Simulation summary

diffusion of the pair of substitutional Ru and a vacancy on Cu sites along the (211) twin boundary in θ-CuAl2 by RPBE (remark: not checked against measurements) → segregation energy from the same defect in bulk CuAl2 (negative if bound) -0.59 eV